| Compound | Space group | System | Theory | Result | expt. |
|---|---|---|---|---|---|
| B2Co6Ge | No. 71 | double counting: fixed, kelvin: 600 | r²SCAN+DMFT at 600 K with a fixed double counting | magnetic ions' share of the states at the poorer edge of the gap by DMFT, taken as 0 if there is no gap or a wide band sets it 0.00 % | - |
| CNZr2 | No. 129 | - | r²SCAN | net magnetic moment 0.00 μB/atom | - |
| CdIr3Sn4 | No. 31 | - | LDA | bulk modulus 135 GPa | - |
| CaMnSi | No. 129 | - | r²SCAN | density 3.29 g/cm³; energy above competing phases -67 meV/atom; cohesive energy 3.85 eV/atom | - |
| K3Au | Pnma | - | r²SCAN+rVV10 | volume 44.9 Å³/atom | - |
| Y3AsS3 | Pm-3m | - | r²SCAN+rVV10 | calculated band gap 0.55 eV | - |
| C14 Co3SiW2 | - | (11-20) slab, treated as non-magnetic | PBEsol | work function 4.66 eV | - |
| Nb2O14Ti3W | No. 12 | - | r²SCAN+rVV10 | volume 12.4 Å³/atom | - |
| N4Si2W | No. 160 | - | HSE06 | calculated least direct gap 3.36 eV; calculated band gap with spin-orbit coupling 2.95 eV | - |
| AgAtMg26Se26 | No. 160 | - | HSEsol | volume 26.2 Å³/atom | - |
| AsIn | No. 136 | - | r²SCAN+rVV10 | calculated least direct gap 0.24 eV | AsIn (sphalerite, F-43m): band gap = 0.36 eV (at Γ) |
| Mg4CdS5 | I4/m | - | HSE06 | calculated band gap 3.01 eV | - |
| K7S18Sc15 | No. 157 | (0001) slab | r²SCAN+rVV10 | surface energy 0.15 J/m2 | - |
| Sc2InB3 | R-3m | - | r²SCAN | formation energy -0.63 eV/atom | - |
| Ag3CaLa | No. 63 | (010) slab | r²SCAN | surface energy 0.57 J/m2 | - |
| SmNi2As2 | I4/mmm | - | r²SCAN | formation energy -0.86 eV/atom | - |